Crystal	System	Method	Remark	log10 of the equilibrium fractional coverage by the intact molecule at 250 °C, ignoring reactions
amorphous Si3N4, surface groups: 4.3 NH2/nm² + 4.3 NH/nm²	Mo(CO)6 adsorbed on a full inhibitor layer of benzotriazole (bound by benzotriazole + NH2* → C6H4N3* + NH3; 3.4 per nm²), 1.16 nm² surface unit cell, gas-phase pressure of 10 Pa	transition-state theory on r²SCAN+rVV10	not checked against measurements; one patch of a glass that a learned potential made; the slab has a lower form; with estimated vibrations	-7.2